First-principles data

When NaCuO2 in C2/m is calculated with GGA-PBE, the polycrystalline shear modulus in the Voigt-Reuss-Hill approximation is 30.41 GPa, the Young's modulus (Voigt–Reuss–Hill average) is 78.63 GPa, the ν (Hill average) is 0.293, the v_L (polycrystal) is 5.073 km s⁻¹, the polycrystalline shear wave velocity is 2.747 km s⁻¹ and the θ_D from elastic constants is 396.3 K.
We ran PET-MAD-S 1.6 (machine-learned potential) on tetragonal Ge2SnN4 in I-42d and found that its polycrystalline shear modulus in the Voigt-Reuss-Hill approximation is 82.73 GPa, its Young's modulus (Voigt–Reuss–Hill average) is 213.6 GPa, its single-crystal elastic constant C11 is 249.0 GPa, its single-crystal elastic constant C12 is 138.7 GPa, its single-crystal elastic constant C13 is 141.4 GPa and its single-crystal elastic constant C33 is 200.2 GPa.
We ran PET-OMat-S (machine-learned potential) on monoclinic Pt3NiSiGe3 in Pm and found that its polycrystalline shear modulus in the Voigt-Reuss-Hill approximation is 48.01 GPa and its Young's modulus (Voigt–Reuss–Hill average) is 129.5 GPa.
When trigonal MnFeTe2 in P-3m1 is calculated with PET-OMat-S (machine-learned potential), the polycrystalline shear modulus in the Voigt-Reuss-Hill approximation is 40.50 GPa, the Young's modulus (Voigt–Reuss–Hill average) is 97.23 GPa, the single-crystal elastic constant C11 is 106.0 GPa, the single-crystal elastic constant C12 is 17.57 GPa, the single-crystal elastic constant C13 is 36.05 GPa and the single-crystal elastic constant C33 is 95.79 GPa.
When orthorhombic ordered Ba0.5Sr0.5Hf0.5Ti0.5O3 in Pmm2 is calculated with MACE-MPA-0 (machine-learned potential), the polycrystalline shear modulus in the Voigt-Reuss-Hill approximation is 83.65 GPa, the Young's modulus (Voigt–Reuss–Hill average) is 208.4 GPa, the maximum zone-centre phonon frequency ω_max of the modelled cell is 753.7 cm^-1, the ν (Hill average) is 0.246, the v_L (polycrystal) is 6.133 km s⁻¹ and the polycrystalline shear wave velocity is 3.560 km s⁻¹.
We ran SevenNet-l3i5 (machine-learned potential) on ScTaMo4 in F-43m and found that its polycrystalline shear modulus in the Voigt-Reuss-Hill approximation is 31.70 GPa, its Young's modulus (Voigt–Reuss–Hill average) is 91.00 GPa, its single-crystal elastic constant C11 is 262.5 GPa, its single-crystal elastic constant C12 is 220.6 GPa and its single-crystal elastic constant C44 is 41.81 GPa.
We ran PET-OMat-S (machine-learned potential) on tetragonal ordered GaP0.25As0.5Sb0.25 in P-42m and found that its polycrystalline shear modulus in the Voigt-Reuss-Hill approximation is 37.42 GPa, its Young's modulus (Voigt–Reuss–Hill average) is 92.23 GPa, its single-crystal elastic constant C11 is 92.34 GPa, its single-crystal elastic constant C12 is 38.36 GPa, its single-crystal elastic constant C13 is 40.54 GPa and its single-crystal elastic constant C33 is 93.56 GPa.
When rhombohedral ordered Mg0.25Cd0.25Zn0.5O in R3m is calculated with MACE-MPA-0 (machine-learned potential), the polycrystalline shear modulus in the Voigt-Reuss-Hill approximation is 34.70 GPa, the Young's modulus (Voigt–Reuss–Hill average) is 93.92 GPa, the single-crystal elastic constant C11 is 161.8 GPa, the single-crystal elastic constant C12 is 76.19 GPa, the single-crystal elastic constant C13 is 71.49 GPa and the single-crystal elastic constant C33 is 201.5 GPa.
When Zn3CdTeSe2S in Cm is calculated with PET-OMAD-S (machine-learned potential), the polycrystalline shear modulus in the Voigt-Reuss-Hill approximation is 23.23 GPa, the Young's modulus (Voigt–Reuss–Hill average) is 61.46 GPa, the maximum zone-centre phonon frequency ω_max of the modelled cell is 270.5 cm^-1, the ΔE_mix vs. P-42m Zn4TeSe2S and P-42m Cd4TeSe2S is 10.56 meV atom⁻¹, the ν (Hill average) is 0.323 and the v_L (polycrystal) is 4.070 km s⁻¹.
When hexagonal Na2LiSn in P63/mmc is calculated with PET-OMat-S (machine-learned potential), the polycrystalline shear modulus in the Voigt-Reuss-Hill approximation is 8.32 GPa, the Young's modulus (Voigt–Reuss–Hill average) is 21.95 GPa, the single-crystal elastic constant C11 is 31.61 GPa, the single-crystal elastic constant C12 is 20.42 GPa, the single-crystal elastic constant C13 is 10.85 GPa and the single-crystal elastic constant C33 is 34.25 GPa.
We ran PET-OMat-S (machine-learned potential) on Mn2FeCo5 in C2/m and found that its polycrystalline shear modulus in the Voigt-Reuss-Hill approximation is 74.03 GPa, its Young's modulus (Voigt–Reuss–Hill average) is 192.7 GPa, its maximum zone-centre phonon frequency ω_max of the modelled cell is 345.1 cm^-1, its ΔE_mix vs. R-3m MnFe3 and R-3m MnCo3 is -14.71 meV atom⁻¹, its ν (Hill average) is 0.301 and its v_L (polycrystal) is 5.593 km s⁻¹.
We ran PET-OMat-S (machine-learned potential) on PdS in P42/mmc and found that its polycrystalline shear modulus in the Voigt-Reuss-Hill approximation is 20.36 GPa, its Young's modulus (Voigt–Reuss–Hill average) is 57.02 GPa, its single-crystal elastic constant C11 is 127.3 GPa, its single-crystal elastic constant C12 is 45.75 GPa, its single-crystal elastic constant C13 is 103.9 GPa and its single-crystal elastic constant C33 is 205.5 GPa.